Computed values

Crystal	Space group	System	Method	Remark	Result
Cu	Fm-3m, No. 225	off-center O on the Cu site	LAK + defect scattering theory	-	dilute-limit defect resistivity per at.% 7.82 μΩ cm per at.%
W(110) whose terrace holds 3.5 Cl atoms per nm²	-	etch step *WCl4 + *Cl → WCl5(g) (the W is an adatom, and takes Cl from the terrace), 1.13 nm² slab cell	rev-vdW-DF2//r²SCAN+rVV10	not checked against measurements	forward activation energy, relative to the initial state (IS) 0.96 eV; reverse activation barrier relative to an intermediate 0.36 eV
reaction LuOCl(g) + e⁻ → LuO(g) + Cl⁻(g)	-	-	ωB97M-V//ωB97X-D3(BJ)	not checked against measurements	thermodynamic threshold energy at 0 K 0.97 eV
H2O2 adsorbed on a free monolayer of h-BN	-	coverage 0.74 per nm², intact	r²SCAN+rVV10	-	q_ads (Bader, net) -0.02 e; shift in the local vacuum level above the surface upon adsorption 0.28 eV
CpH adsorbed on Si-terminated IrSi(011) (axes b < a < c)	-	-	detailed balance with unit sticking on optB88-vdW//rev-vdW-DF2	the same calculation in rev-vdW-DF2 missed its lab check on binding energies	log10 of the rate constant for desorption in s⁻¹ at 200 °C 0.9; log10 of the rate constant for desorption in s⁻¹ at 300 °C 4.0; log10 of the rate constant for desorption in s⁻¹ at 400 °C 6.1
a single Mo adatom on Au(100)	-	-	transition-state theory on r²SCAN+rVV10	this method missed its lab check on barriers; the adatom is metastable, as it's lower once it enters or rearranges the surface; functionals disagree on its spin	hopping rate per path in the easiest direction at 25 °C 0.66 s⁻¹; hopping rate per path in the easiest direction at 100 °C 230 s⁻¹; hopping rate per path in the easiest direction at 250 °C 190000 s⁻¹; hopping rate per path in the easiest direction at 400 °C 7.8e+06 s⁻¹
one Na atom on free-standing monolayer 1T-PtSe2 with one Se vacancy in the upper face	-	-	RPBE on r²SCAN+rVV10 geometries	not checked against measurements	penetration barrier from above, relative to the landing site 2.76 eV; permeation barrier through the sheet from the lower side, relative to the adsorption site where the atom lands 2.40 eV
V_N defect in the TiN(001)–m-ZrO2(010)–TiN(001) sandwich	-	6-fold Ti-coordinated site in the electrode, 4.2 Å from interface 1, 9.2×10¹³ cm⁻²	r²SCAN	one site in one model; not checked against measurements	formation energy at the metal gate Fermi level, chemical potential from N2 molecules 2.76 eV
ZnInGaO4	R3m, No. 160	oxygen vacancies, ordered model, O site with 1 Zn and 3 In neighbors, q = 0	GGA-PBEsol	a lower structure may have been missed; this charge state may not be the stable one	distance from the vacancy to the nearest Zn atom 1.77 angstrom; distance from the vacancy site to its 3 nearest In neighbors 2.17 angstrom
isolated HfO2(101) slab of 6 cation layers cleaved from the bulk polar orthorhombic Pmn21 phase	-	indexed on a 3.4 × 5.1 × 3.8 Å cell, 1×2 cell, with 1 × (O²⁻ added on the positive face and O²⁻ taken off on the negative face) per 52 Å² cell	r²SCAN+rVV10	not checked against measurements; it may have no barrier to the lower form; only metastable	average Bader charge on the cations of cation plane 1, counting from the surface with positive polarization charge 2.58 e; average Bader charge on the cations of cation plane 2, counting from the surface with positive polarization charge 2.65 e; average Bader charge on the cations of cation plane 3, counting from the surface with positive polarization charge 2.65 e; average Bader charge on the cations of cation plane 4, counting from the surface with positive polarization charge 2.65 e; average Bader charge on the cations of cation plane 5, counting from the surface with positive polarization charge 2.65 e; average Bader charge on the cations of cation plane 6, counting from the surface with positive polarization charge 2.57 e
Ta	Im-3m, No. 229	fully relaxed (123)[11-1] shear deformation	r²SCAN	-	volume strain εV under 11.4% applied shear strain 0.4 %; volume strain εV under 12.2% applied shear strain 0.5 %; volume strain εV under 14% applied shear strain 0.6 %; volume strain εV under 17.5% applied shear strain 1.1 %; volume strain εV under 21% applied shear strain 1.5 %; volume strain εV under 23% applied shear strain 1.7 %
reaction Al(C2H5)(Cp)* → Al(C2H5)* + (Cp)* on Al-terminated θ-CuAl2(001)	-	-	harmonic transition-state theory on optB88-vdW//rev-vdW-DF2	the same calculation in rev-vdW-DF2 missed its lab check on barriers; the saddle has no imaginary mode on a rigid slab	log₁₀(k_−1/s⁻¹), reverse step, per site with θ = 1 for each reacting adsorbate, T = 300 °C 9.9
α-cristobalite SiO2(101) with 4.9 single silanols per nm²	-	V atom (in C6H14O3V; bonded to 3 O, and to O of the surface) of the adsorbed product of the step O-H* + VO(OiPr)3 → O-VO(OiPr)2* + iPrOH, coverage 0.61 per nm²	HSE06 ΔSCF on r²SCAN+rVV10 geometries	not checked against measurements; the product may have lower forms; less sure for a transition metal in a compound	core-level V 2p3/2 binding-energy shift (relative to V bonded to 4 O in gaseous VO(OiPr)3) 0.73 eV
decomposition HCO* → CH* + O* over MnP-structured RhSi (011), Si termination, axes b < a < c	-	-	r²SCAN+rVV10//rev-vdW-DF2	the same calculation in rev-vdW-DF2 missed its lab check	ETS − EIS, with the adsorbed reactant as initial state 1.25 eV
bond scission in SiH2I2* yielding SiHI2* + H* on Si-terminated CoSi2(111) after adsorption of an additional 16.1 Si atoms nm⁻²	-	slab cell with a surface area of 1.12 nm²	RPBE//rev-vdW-DF2	not checked against measurements	reaction energy with each species adsorbed separately -0.76 eV
Ga2O3 with an amorphous structure	-	O atom (neighbours Ga at 1.96 Å (which has 5 O), Ga at 1.97 Å (5 O), Ga at 2.01 Å (6 O); 2.62 Å from the defect) at interstitial H (charge -1; as H on metal; nearest metals Ga at 1.5 Å, Ga at 3.0 Å, Ga at 3.1 Å, Ga at 3.1 Å and Ga at 3.2 Å)	LAK on r²SCAN geometries	such values missed their lab check; a learned potential made the glass; usually not the lowest form at this charge	¹⁷O C_Q 4.57 MHz; η (EFG) 0.34